DFT results

Ge(111) surface with each top-layer Ge bonded to one Cl, after 0.8 O/nm² are adsorbed, reaction O(g) → O(surface), 1.25 nm² supercell by RPBE//r²SCAN+rVV10 (remark: r2SCAN+rVV10 missed its lab check on metals; a rebuilt layer, which a real surface needn't reach) → mean reaction energy (from zero up to this coverage) -3.78 eV
initially bare Au(111), after adsorbing 1.1 O per nm², reaction O(g) → O(surface), 0.87 nm² cell by rev-vdW-DF2//r²SCAN+rVV10 (remark: r2SCAN+rVV10 missed its lab check) → mean reaction energy (from zero up to this coverage) -3.21 eV
initially bare GaN(10-10), after replacing 2 N by 3 O at 2.0 places per nm², reaction 2 N(surface) + 3/2 O2(g) → 3 O(surface) + N2(g), 0.99 nm² supercell by HSE06//r²SCAN+rVV10 (remark: not checked against measurements) → mean reaction energy (from zero up to this coverage) -8.54 eV
initially bare InP(110), after adsorbing 4.1 I per nm², reaction I(g) → I(surface), 1.47 nm² cell by rev-vdW-DF2//r²SCAN+rVV10 (remark: r2SCAN+rVV10 missed its lab check on metals; a rebuilt layer, which a real surface needn't reach) → mean reaction energy (from zero up to this coverage) -2.46 eV